- Ni2Si in Pnma, O migration by the interstitial mechanism, in the fastest direction, along [010], under 1 bar each of H2O and H2, as if the solution stayed dilute and no compound formed: r2SCAN + harmonic transition-state theory (remark: not checked against measurements) log10 permeability in atoms/(m·s) at 100 °C -26.4, log10 permeability in atoms/(m·s) at 400 °C -5.8, log10 permeability in atoms/(m·s) at 800 °C 4.0
- cubic Au in Fm$\bar{3}$m, interstitial O diffusion, in 1 bar H$_{2}$O + 1 bar H$_{2}$, dilute limit assumed, compound phases excluded: r2SCAN + harmonic transition-state theory (remark: this method missed its lab check on diffusivities) log10 permeability in atoms/(m·s) at 100 °C -33.6, log10 permeability in atoms/(m·s) at 400 °C -9.4, log10 permeability in atoms/(m·s) at 800 °C 2.1
- HfN in Fm-3m, F migration by the interstitial mechanism, under 1 bar each of HF and H2, as if the solution stayed dilute and no compound formed: RPBE + harmonic transition-state theory on rescaled r2SCAN geometries and vibrations (remark: not checked against measurements) log10 permeability in atoms/(m·s) at 100 °C -49.7, log10 permeability in atoms/(m·s) at 400 °C -19.7, log10 permeability in atoms/(m·s) at 800 °C -5.8
- cubic Pt in Fm$\bar{3}$m, interstitial N diffusion, in 1 bar NH$_{3}$ + 1 bar H$_{2}$, dilute limit assumed, compound phases excluded: PBEsol + harmonic transition-state theory on rescaled r2SCAN geometries and vibrations (remark: the same calculation in r2SCAN missed its lab check on diffusivities; run without spin, though r2SCAN would give the crystal moments) log10 permeability in atoms/(m·s) at 100 °C -39.2, log10 permeability in atoms/(m·s) at 400 °C -11.1, log10 permeability in atoms/(m·s) at 800 °C 2.2
- cubic RuSi in Pm$\bar{3}$m, interstitial S diffusion, in 1 bar H$_{2}$S + 1 bar H$_{2}$, dilute limit assumed, compound phases excluded: r2SCAN+rVV10 + harmonic transition-state theory on rescaled r2SCAN geometries and vibrations (remark: not checked against measurements; the small cell strains the interstitial, raising its energy; the small cell strains the saddle, raising its energy) log10 permeability in atoms/(m·s) at 100 °C -86.9, log10 permeability in atoms/(m·s) at 400 °C -39.3, log10 permeability in atoms/(m·s) at 800 °C -17.2
- cubic NTi in Fm$\bar{3}$m, interstitial O diffusion, in 1 bar H$_{2}$O + 1 bar H$_{2}$, dilute limit assumed, compound phases excluded: r2SCAN+rVV10 + harmonic transition-state theory on rescaled r2SCAN geometries and vibrations (remark: not checked against measurements) log10 permeability in atoms/(m·s) at 100 °C -54.5, log10 permeability in atoms/(m·s) at 400 °C -21.1, log10 permeability in atoms/(m·s) at 800 °C -5.4
- cubic Rh in Fm$\bar{3}$m, interstitial Cl diffusion, at 1 bar Cl$_{2}$, assuming a dilute solution and no compound formation: r2SCAN + harmonic transition-state theory (remark: not checked against measurements; the small cell strains the interstitial, raising its energy; the small cell strains the saddle, raising its energy) log10 permeability in atoms/(m·s) at 100 °C -72.0, log10 permeability in atoms/(m·s) at 400 °C -32.1, log10 permeability in atoms/(m·s) at 800 °C -13.6
- Pd2Si in P-62m, F migration by the interstitial mechanism, in the fastest direction, along [001], under 1 bar of F2, as if the solution stayed dilute and no compound formed: RPBE + harmonic transition-state theory on rescaled r2SCAN geometries and vibrations (remark: not checked against measurements; beyond the dilute limit, so only a formal value) log10 permeability in atoms/(m·s) at 100 °C 11.6, log10 permeability in atoms/(m·s) at 400 °C 14.5, log10 permeability in atoms/(m·s) at 800 °C 16.0
- cubic AlRu in Pm$\bar{3}$m, interstitial P diffusion, in 1 bar PH$_{3}$ + 1 bar H$_{2}$, dilute limit assumed, compound phases excluded: PBEsol + harmonic transition-state theory on rescaled r2SCAN geometries and vibrations (remark: not checked against measurements) log10 permeability in atoms/(m·s) at 100 °C -17.0, log10 permeability in atoms/(m·s) at 400 °C 0.8, log10 permeability in atoms/(m·s) at 800 °C 9.2
- cubic AlOs in Pm$\bar{3}$m, interstitial F diffusion, in 1 bar HF + 1 bar H$_{2}$, dilute limit assumed, compound phases excluded: RPBE + harmonic transition-state theory on rescaled r2SCAN geometries and vibrations (remark: not checked against measurements) log10 permeability in atoms/(m·s) at 100 °C -44.9, log10 permeability in atoms/(m·s) at 400 °C -16.9, log10 permeability in atoms/(m·s) at 800 °C -3.8
- cubic AlNi$_{3}$ in Pm$\bar{3}$m, interstitial Cl diffusion, at 1 bar Cl$_{2}$, assuming a dilute solution and no compound formation: PBEsol + harmonic transition-state theory on rescaled r2SCAN geometries and vibrations (remark: not checked against measurements; run without spin, though r2SCAN would give the crystal moments; the small cell strains the interstitial, raising its energy; the small cell strains the saddle, raising its energy) log10 permeability in atoms/(m·s) at 100 °C -49.2, log10 permeability in atoms/(m·s) at 400 °C -19.5, log10 permeability in atoms/(m·s) at 800 °C -5.6
- NiSi in Pnma, F migration by the interstitial mechanism, on the way F takes a site of Si and pushes that atom out, in the fastest direction, along [010], under 1 bar each of HF and H2, as if the solution stayed dilute and no compound formed: r2SCAN+rVV10 + harmonic transition-state theory on rescaled r2SCAN geometries and vibrations (remark: not checked against measurements) log10 permeability in atoms/(m·s) at 100 °C -35.7, log10 permeability in atoms/(m·s) at 400 °C -11.8, log10 permeability in atoms/(m·s) at 800 °C -0.6